Calculated properties

α-cristobalite SiO2(101) with 4.9 single silanols per nm², band of the Hf-O stretch of OH bonded to Hf (mixed with the bend of OH bonded to Hf; the 3rd highest in wavenumber of 3 such; 2 modes per cell) at the reacting site before the step Hf-O-H* + SiH(NMe2)3 → Hf-O-SiH(NMe2)2* + HNMe2 (earlier: HfCl4 binds at O-H and loses Cl as HCl, then H2O replaces the grafted group's Cl with OH, releasing HCl (three times)), 1.6 nm² cell
functional: r²SCAN+rVV10
remark: such values missed their lab check in r2SCAN+rVV10
lower end of the band's harmonic frequency range: 536 cm^-1
ν̃_harm of the band's highest-wavenumber component: 552 cm^-1
ω_harm for an E-field along the surface normal: 538 cm^-1
harmonic wavenumber ν̃ probed by an in-plane electric field: 546 cm^-1